First-principles data

[HSE06@PBE] Al2O3 in R3m, (11-20) surface, 9.0 Å film: theoretical lowest direct band-gap energy E_dir = 5.228 eV [measured: bulk Al2O3 (sapphire, R-3c): band gap 9.0 eV (300 K)]